First-principles data

crystal & method & remark & result \\
\hline
single cobalt adatom at a close-packed step of Cu(100) & transition-state theory on RPBE with r²SCAN+rVV10's prefactor & the same calculation in r2SCAN+rVV10 missed its lab check on barriers; the prefactor is assumed, and may be tenfold off & exchange rate per path for step descent at 25 °C 58000 s⁻¹; exchange rate per path for step descent at 100 °C 2.2e+06 s⁻¹; exchange rate per path for step descent at 250 °C 1.3e+08 s⁻¹; exchange rate per path for step descent at 400 °C 1.3e+09 s⁻¹ \\
single Rh adatom at a B-type step on Rh(111) with Ge in every other edge site & transition-state theory on RPBE with PBEsol's prefactor & the same calculation in r2SCAN+rVV10 missed its lab check on barriers; the adatom is metastable, as it's lower once it enters or rearranges the surface; the added element's arrangement is assumed; the prefactor is assumed, and may be tenfold off & exchange rate per path for step descent at 25 °C 8e+10 s⁻¹ \\